First-principles data

| Crystal | Symmetry | System | Functional | Remark | Result |
|---|---|---|---|---|---|
| La2PtGa | P21/m | (100) facet, slab thickness = 17.1 Å | r2SCAN meta-GGA | - | electron work function 3.16 eV |
| TiVS3 | P21/m | (100) facet, slab thickness = 11.4 Å | DFT (PBEsol) | - | DOS near EF (about ±0.2 eV) 0.601 states/eV per atom; spin polarisation near the Fermi level 14.72 %; maximum site-projected spin moment 0.881 Bohr magnetons |
| KNaPdSe2 | Cmc21 | - | PET-OMAD-S (machine-learned potential) | - | bulk modulus K 30 GPa |
| RuAl2 | I4/mmm | - | MACE-MPA-0+D3(BJ) (machine-learned potential) | - | volume 13.4 Å³/atom |
| CaAuAl | P-62m | - | PET-OMAD-S (machine-learned potential) | - | shear modulus (VRH average) 30.85 GPa; polycrystalline Young's modulus (Hill) 80.68 GPa; second-order elastic constant C11 102.2 GPa; second-order elastic constant C12 44.60 GPa; second-order elastic constant C13 57.69 GPa; second-order elastic constant C33 106.8 GPa |
| CrSi2-type niobium digermanide | - | (0001) facet, slab thickness = 9.0 Å | HSE12 | doubtful: it includes the strain energy of another functional's geometry | surface energy γ 2.14 J/m² |
| orthorhombic silicon(IV) selenide | - | Si-site vanadium, 1/12 substitution | r2SCAN+D3(BJ) | - | energy of substitution -0.29 eV |
| SnHgSe2 | R3m | atomically thin sheet, thickness of 2 layers | rVV10 | doubtful | CBM depth below vacuum 4.53 eV |